Crystal, System, Theory, Remark, Integrated s spin density within the atom's PAW sphere [electrons], l = 1 projected spin population in the atom's PAW augmentation sphere [electrons]
amorphous InGaZnO4 of low density (4.75 g/cm³), "O atom (neighbours Ga at 1.83 Å (which has 3 O), In at 2.13 Å (5 O), In at 2.15 Å (6 O); 2.91 Å from the defect) at an O vacancy (charge +1; the missing O was bonded to 2 Ga and 1 Zn; nearest metals Ga at 1.7 Å, Ga at 1.9 Å, Zn at 2.3 Å, Ga at 3.6 Å and In at 3.8 Å)", HSE06 on r2SCAN geometries, a learned potential made the glass; this form is never the stable one in HSE06, 0.005, 0.061